Crystal & Symmetry & Theory & Result \\
\hline
CsPbCuF$_{6}$ & Imma, No. 74 & r2SCAN meta-GGA & minimum copper–fluorine bond distance d$_{min}$ 1.88 Å; minimum lead–fluorine bond distance d$_{min}$ 2.38 Å; minimum cesium–fluorine bond distance d$_{min}$ 2.96 Å \\
MnVBr$_{4}$ & P2/m, No. 10 & r2SCAN+U+rVV10 & Curie–Weiss θ -34 K \\
LaPd$_{6}$Sn$_{4}$ & P$\bar{6}$m2, No. 187 & r2SCAN meta-GGA & minimum palladium–tin bond distance d$_{min}$ 2.63 Å; minimum lanthanum–tin bond distance d$_{min}$ 3.34 Å \\
CaPdN & P4$_{2}$/mmc, No. 131 & r2SCAN meta-GGA & bare plasma frequency ω$_{pl}$ 4.41 eV; Fermi velocity v$_{F}$ (rms) 5.52 ×10⁵ m/s; λ × ρ$_{0}$ 14.0 ×10⁻¹⁶ Ω m²; minimum plasma frequency 1.14 eV; largest principal plasma frequency 5.34 eV; ρλ product along the best axis 9.54 ×10⁻¹⁶ Ω m² \\
La$_{3}$IrNSe & P2$_{1}$/m, No. 11 & r2SCAN+rVV10 & ε$_{2}$^inter(0.5 eV) 6.9; ε$_{2}$^inter(0.75 eV) 9.1; ε$_{2}$^inter(1 eV) 7.1; ε$_{2}$^inter(1.25 eV) 5.3; ε$_{2}$^inter(1.5 eV) 3.9; ε$_{2}$^inter(2 eV) 5.4 \\
Ni$_{2}$MnO$_{2}$(BO$_{3}$) & Pbam, No. 55 & r2SCAN+U & conduction-band effective mass 3.00 m_e \\
C24H24CuN6O8S2 & P-1 & r2SCAN+rVV10 & elastic stiffness C24 0.0 GPa; elastic stiffness C25 -2.9 GPa; elastic stiffness C26 -4.8 GPa; elastic stiffness C34 26.7 GPa; elastic stiffness C35 -29.6 GPa; elastic stiffness C36 -9.7 GPa \\
Fr2ZnFe(CN)6 & Fm-3m & r2SCAN shifted to the HSE06 gap & static refractive index n(0) 1.78; electronic contribution to the dielectric constant 3.18; real part of the complex refractive index at 589 nm 1.81; Abbe's number 41; E$_{onset}$ (direct absorption, α = 1/μm) 6.04 eV; calculated onset–gap separation (E$_{onset}$ − E$_{gap}$) 0.32 eV \\
La$_{2}$Pt$_{3}$ZnP$_{4}$ & P$\bar{4}$m2, No. 115 & r2SCAN meta-GGA & bare conduction-electron plasma energy E$_{p}$ 2.63 eV; smallest principal Drude plasma energy ħω_p 1.93 eV; lowest plasmon excitation energy 16.22 eV; solar absorptance α$_{s}$ (opaque) 48 %; luminous transmittance T$_{lum}$ for a 10 nm thin film 31 %; hyperbolic bandwidth 0.00 eV \\
RbNd$_{2}$CuSeS$_{3}$ & Cmcm, No. 63 & r2SCAN+rVV10 & energy separation ΔE to the next valence band 0.12 eV \\
Rh$_{5}$CuAl$_{4}$ & P4/mmm, No. 123 & r2SCAN meta-GGA & minimum rhodium–aluminum bond distance d$_{min}$ 2.51 Å; minimum rhodium–copper bond distance d$_{min}$ 2.59 Å \\
K$_{6}$H$_{2}$ClF$_{3}$ & C2/m, No. 12 & r2SCAN shifted to the HSE06 gap & static refractive index n(0) 1.49; electronic contribution to the dielectric constant 2.23; real part of the complex refractive index at 589 nm 1.51; optical birefringence (λ → ∞) 0.005; Δn at 589 nm 0.006; Abbe's number 35 \\
Zr4AuGa3 & Pmm2 & r2SCAN meta-GGA & ε$_{2}$^inter(3 eV) 12; ε$_{2}$^inter(5 eV) 8.6 \\
K$_{2}$Pd$_{3}$Tl & R$\bar{3}$m, No. 166 & r2SCAN meta-GGA & bare conduction-electron plasma energy E$_{p}$ 4.09 eV; smallest principal Drude plasma energy ħω_p 3.22 eV; lowest plasmon excitation energy 7.48 eV; plasmonic quality factor −ε$_{1}$/ε$_{2}$ at 633 nm 0.04; solar absorptance α$_{s}$ (opaque) 48 %; luminous transmittance T$_{lum}$ for a 10 nm thin film 31 % \\
Ni2PtIn & I-4m2 & r2SCAN meta-GGA & number of electrons in occupied 5p states per In atom 2.4; centre of gravity of the occupied In 5p states with respect to the Fermi energy -4.17 eV \\
Mg$_{2}$Pd$_{8}$Bi & Immm, No. 71 & r2SCAN meta-GGA & density of electronic states at ε$_{F}$ 0.33 per eV per atom \\
Gd$_{3}$Ni$_{13}$B$_{2}$ & P6/mmm, No. 191 & r2SCAN meta-GGA & number of electrons in occupied 2p states per B atom 2.7; centre of gravity of the occupied B 2p states with respect to the Fermi energy -4.46 eV \\
lithium hydrazinium tetrafluoroberyllate & Pna2$_{1}$, No. 33 & r2SCAN meta-GGA & ⟨q$_{Bader}$⟩(Li) 0.91 e; ⟨q$_{Bader}$⟩(Be) 1.78 e; ⟨q$_{Bader}$⟩(N) -0.78 e; ⟨q$_{Bader}$⟩(H) 0.49 e; ⟨q$_{Bader}$⟩(F) -0.89 e \\
Sc$_{6}$GeP$_{2}$S$_{3}$ & C2/m, No. 12 & r2SCAN meta-GGA & ⟨q$_{Bader}$⟩(Sc) 1.67 e; ⟨q$_{Bader}$⟩(Ge) -1.82 e; ⟨q$_{Bader}$⟩(P) -1.85 e; ⟨q$_{Bader}$⟩(S) -1.50 e \\
GdURu$_{2}$ & P4/mmm, No. 123 & r2SCAN meta-GGA & number of electrons in occupied 5d states per Gd atom 2.0; centre of gravity of the occupied Gd 5d states with respect to the Fermi energy -2.16 eV; number of electrons in occupied 4f states per Gd atom 7.0; centre of gravity of the occupied Gd 4f states with respect to the Fermi energy -5.10 eV; number of electrons in occupied 6d states per U atom 2.8; centre of gravity of the occupied U 6d states with respect to the Fermi energy -3.20 eV \\
LaF3 & P63/mmc & r2SCAN meta-GGA & ⟨q$_{Bader}$⟩(La) 2.41 e; ⟨q$_{Bader}$⟩(F) -0.80 e \\
Y$_{2}$PtSn & P2$_{1}$/m, No. 11 & r2SCAN meta-GGA & bare conduction-electron plasma energy E$_{p}$ 2.45 eV; smallest principal Drude plasma energy ħω_p 1.26 eV; lowest plasmon excitation energy 13.22 eV; plasmonic quality factor −ε$_{1}$/ε$_{2}$ at 633 nm 0.06; solar absorptance α$_{s}$ (opaque) 47 %; luminous transmittance T$_{lum}$ for a 10 nm thin film 30 % \\
Ag$_{4}$Au$_{7}$Al & P$\bar{3}$m1, No. 164 & r2SCAN meta-GGA & average volume per atom 17 Å³ per atom \\
La$_{4}$YS$_{4}$ & I4/m, No. 87 & r2SCAN+rVV10 & number of electrons in occupied 5d states per La atom 2.1; number of electrons in occupied 4f states per La atom 0.2; centre of gravity of the occupied La 4f states with respect to the Fermi energy -2.39 eV; number of electrons in occupied 4d states per Y atom 1.9; centre of gravity of the occupied Y 4d states with respect to the Fermi energy -2.44 eV; number of electrons in occupied 3p states per S atom 4.5 \\